Relaxed structures from a DFT study of Ga on Zn's site next to N on O's site in ZnO (P63mc)

They can include metastable forms and reference structures, such as a clean host or a free molecule. Learned potentials proposed many of the starting structures, and made any amorphous part.

A periodic cell (GaNO149Zn149), relaxed in HSEsol:
300
Lattice="16.0773 0 0 -8.0386 13.9233 0 0 0 15.5023" pbc="T T T"
Zn -0.023 1.864 0.007
Zn 12.853 1.861 -0.001
Zn 1.607 4.644 0
Zn 4.821 10.209 0
Zn 6.413 13.011 0.007
O -6.46 13.012 1.875
O -0.007 1.858 1.965
O 3.209 1.853 1.954
O 6.436 1.864 1.963
O 9.649 1.858 1.962
O 12.86 1.857 1.963
O -1.607 4.637 1.961
O 1.606 4.64 1.964
O 4.82 4.641 1.958
O 8.038 4.641 1.961
O 11.254 4.638 1.962
O -3.214 7.417 1.962
O 0.001 7.424 1.961
O 3.215 7.426 1.962
O 6.429 7.428 1.958
O 9.642 7.417 1.963
O -4.829 10.191 1.98
O -1.606 10.209 1.958
O 1.61 10.21 1.961
O 4.823 10.212 1.964
O 8.038 10.217 1.954
O -3.202 13.009 1.98
O 0.008 12.998 1.962
O 3.219 12.996 1.961
O 6.426 13 1.965
Zn -4.808 12.058 2.534
Zn 1.603 0.946 2.582
Zn 4.831 0.934 2.577
Zn 8.039 0.929 2.579
Zn 11.252 0.928 2.583
Zn 14.461 0.933 2.591
Zn -0.002 3.718 2.587
Zn 3.216 3.713 2.578
Zn 6.43 3.717 2.581
Zn 9.645 3.714 2.581
Zn 12.86 3.715 2.583
Zn -1.606 6.496 2.579
Zn 1.608 6.498 2.582
Zn 4.823 6.497 2.578
Zn 8.034 6.495 2.581
Zn 11.254 6.496 2.579
Zn -3.214 9.277 2.572
Zn -0.001 9.283 2.575
Zn 3.214 9.282 2.582
Zn 6.431 9.282 2.578
Zn 9.645 9.272 2.577
Zn -1.603 12.068 2.572
Zn 1.609 12.066 2.579
Zn 4.817 12.065 2.587
Zn 8.02 12.061 2.582
O 1.604 0.924 4.535
O 4.82 0.936 4.544
O 8.039 0.93 4.545
O 11.255 0.928 4.549
O 0.001 3.711 4.55
O 3.213 3.712 4.543
O 6.429 3.716 4.546
O 9.645 3.713 4.547
O 12.863 3.712 4.549
O -1.606 6.495 4.545
O 1.608 6.496 4.547
O 4.823 6.498 4.544
O 8.035 6.498 4.546
O 11.253 6.496 4.545
O -3.214 9.28 4.541
O 0.003 9.28 4.541
O 3.217 9.282 4.547
O 6.43 9.284 4.543
O 9.638 9.28 4.544
O -4.836 12.074 4.507
O -1.605 12.066 4.541
O 1.611 12.067 4.545
O 4.825 12.067 4.55
O 8.04 12.072 4.535
O 14.469 0.928 4.552
Zn -4.825 10.215 5.137
Zn -3.22 12.994 5.137
Zn -0.001 1.856 5.17
Zn 3.214 1.857 5.162
Zn 6.431 1.858 5.162
Zn 9.645 1.857 5.165
Zn 12.86 1.857 5.171
Zn -1.608 4.641 5.169
Zn 1.608 4.642 5.169
Zn 4.821 4.641 5.165
Zn 8.037 4.642 5.165
Zn 11.253 4.641 5.165
Zn -3.216 7.426 5.159
Zn 0 7.426 5.164
Zn 3.215 7.426 5.165
Zn 6.429 7.427 5.165
Zn 9.645 7.425 5.162
Zn -1.606 10.209 5.155
Zn 1.607 10.21 5.164
Zn 4.823 10.209 5.169
Zn 8.037 10.211 5.162
Zn -6.429 12.994 5.165
Zn 0 12.995 5.159
Zn 3.215 12.995 5.169
Zn 6.43 12.995 5.17
O -0.001 1.856 7.133
O 3.211 1.857 7.125
O 6.43 1.857 7.127
O 9.646 1.857 7.13
O 12.863 1.856 7.136
O -1.607 4.64 7.133
O 1.608 4.64 7.134
O 4.82 4.641 7.131
O 8.037 4.642 7.13
O 11.254 4.64 7.13
O -3.216 7.424 7.125
O 0 7.426 7.129
O 3.215 7.426 7.131
O 6.429 7.428 7.131
O 9.645 7.426 7.127
O -4.825 10.211 7.105
O -1.607 10.21 7.12
O 1.608 10.21 7.129
O 4.824 10.211 7.134
O 8.036 10.213 7.125
O -6.435 12.997 7.124
O -3.218 12.996 7.105
O 0.001 12.996 7.125
O 3.216 12.994 7.133
O 6.431 12.996 7.133
Zn 4.821 0.925 7.738
Zn 8.037 0.928 7.746
Zn 6.43 3.712 7.748
Zn 9.645 3.713 7.748
Zn -1.609 6.5 7.748
Zn 1.607 6.498 7.749
Zn 4.823 6.497 7.75
Zn 8.038 6.499 7.748
Zn 11.254 6.499 7.746
Zn -3.218 9.284 7.733
Zn -0.003 9.284 7.747
Zn 3.214 9.282 7.749
Zn 9.648 9.285 7.738
Zn -4.821 12.065 7.728
Zn -1.611 12.068 7.733
Zn 1.605 12.067 7.748
Zn 1.608 0.929 7.751
Zn 11.252 0.928 7.75
Zn 14.47 0.928 7.757
Zn 0 3.713 7.754
Zn 3.215 3.711 7.753
Zn 12.861 3.714 7.75
Zn 6.433 9.283 7.753
Zn 4.823 12.067 7.754
Zn 8.038 12.066 7.751
O 1.608 0.932 9.714
O 4.819 0.93 9.702
O 8.037 0.927 9.711
O 11.253 0.928 9.716
O 14.471 0.927 9.724
O -0.001 3.711 9.72
O 3.215 3.709 9.72
O 6.43 3.713 9.713
O 9.646 3.713 9.713
O 12.861 3.713 9.716
O -1.609 6.498 9.713
O 1.607 6.497 9.715
O 4.823 6.497 9.716
O 8.038 6.498 9.713
O 11.254 6.499 9.711
O -3.215 9.283 9.696
O -0.002 9.283 9.712
O 3.215 9.283 9.715
O 6.433 9.284 9.72
O 9.643 9.284 9.702
O -4.824 12.067 9.686
O -1.608 12.066 9.696
O 1.606 12.067 9.713
O 4.824 12.068 9.72
O 8.035 12.064 9.714
Zn 0.003 1.855 10.341
Zn 3.219 1.852 10.34
Zn 6.427 1.853 10.329
Zn 9.643 1.856 10.331
Zn 12.859 1.858 10.332
Zn -1.609 4.644 10.333
Zn 1.608 4.642 10.333
Zn 4.824 4.64 10.333
Zn 8.038 4.641 10.331
Zn 11.252 4.644 10.331
Zn -3.217 7.432 10.329
Zn -0.002 7.428 10.332
Zn 3.214 7.426 10.332
Zn 6.432 7.425 10.333
Zn 9.647 7.43 10.329
Zn -4.821 10.215 10.318
Zn -1.613 10.213 10.328
Zn 1.604 10.211 10.332
Zn 4.823 10.21 10.333
Zn 8.044 10.21 10.34
Zn -6.424 12.991 10.317
Zn -3.219 12.991 10.318
Zn -0.007 12.993 10.329
Zn 3.212 12.995 10.333
Zn 6.433 12.993 10.341
O 3.211 1.849 12.313
O 0.006 1.854 12.313
O 6.428 1.855 12.293
O 9.645 1.857 12.296
O 12.861 1.857 12.298
O -1.607 4.641 12.299
O 1.609 4.642 12.3
O 4.821 4.64 12.3
O 8.037 4.642 12.296
O 11.253 4.642 12.296
O -3.216 7.428 12.293
O -0.001 7.427 12.297
O 3.215 7.426 12.298
O 6.43 7.428 12.3
O 9.645 7.429 12.293
O -4.822 10.209 12.267
O -1.611 10.212 12.293
O 1.606 10.21 12.297
O 4.823 10.209 12.3
O 8.042 10.218 12.313
O -6.439 13 12.271
O -3.214 12.994 12.267
O -0.003 12.994 12.293
O 3.215 12.994 12.299
O 6.436 12.991 12.313
Zn 1.61 0.911 12.903
Zn 4.828 0.908 12.92
Zn 8.035 0.926 12.912
Zn 11.25 0.929 12.914
Zn 14.465 0.93 12.913
Zn 0 3.718 12.914
Zn 3.216 3.711 12.915
Zn 6.431 3.709 12.914
Zn 9.644 3.714 12.914
Zn 12.859 3.716 12.914
Zn -1.612 6.503 12.914
Zn 1.606 6.5 12.915
Zn 4.823 6.497 12.916
Zn 8.042 6.499 12.914
Zn 11.254 6.501 12.912
Zn -3.226 9.291 12.918
Zn -0.007 9.286 12.915
Zn 3.212 9.282 12.915
Zn 6.432 9.282 12.915
Zn 9.666 9.288 12.92
Zn -1.62 12.071 12.918
Zn 1.601 12.067 12.914
Zn 4.819 12.064 12.914
Zn 8.054 12.073 12.903
Zn -4.819 12.064 12.971
O 1.579 0.848 14.921
O 4.84 0.944 14.881
O 8.046 0.931 14.877
O 11.256 0.926 14.88
O 14.464 0.931 14.881
O 0.005 3.703 14.882
O 3.204 3.695 14.883
O 6.43 3.718 14.879
O 9.647 3.713 14.88
O 12.864 3.712 14.88
O -1.605 6.492 14.88
O 1.607 6.496 14.881
O 4.822 6.498 14.882
O 8.034 6.496 14.879
O 11.255 6.489 14.877
O -3.219 9.27 14.881
O -0.004 9.284 14.88
O 3.216 9.283 14.881
O 6.44 9.3 14.883
O 9.64 9.26 14.881
N -4.881 12.1 14.908
O -1.599 12.075 14.881
O 1.613 12.067 14.88
O 4.834 12.067 14.882
O 8.093 12.132 14.921
Zn 3.232 1.841 15.493
Zn 6.44 1.859 15.499
Zn 9.648 1.857 15.499
Zn -1.607 4.641 15.498
Zn 4.819 4.636 15.494
Zn 8.038 4.641 15.498
Zn 11.254 4.639 15.499
Zn -3.218 7.425 15.497
Zn -0.003 7.43 15.497
Zn 3.214 7.427 15.499
Zn 6.433 7.431 15.494
Zn 9.649 7.416 15.499
Zn -1.622 10.218 15.49
Zn 1.603 10.211 15.497
Zn 8.06 10.203 15.493
Zn -4.824 10.258 15.483
Ga -6.386 12.969 15.484
Zn -3.257 12.971 15.483
Zn 0 12.997 15.497
Zn 3.216 12.994 15.498
